{"formula": "AuMoN", "sg": "P3m1", "xc": "r2SCAN", "cell volume per atom [Å³ per atom]": 12.5}
{"formula": "Na4CdNiO3", "sg": "P4/mmm", "xc": "r2SCAN", "maximum local magnetic moment [μB]": 0.87, "volume magnetization μ_0M [T]": 0.00, "absolute value of the spin polarization at E_F [%]": 0.00, "energy of the lowest non-ferromagnetic order relative to the ferromagnetic state [meV per magnetic atom]": -120}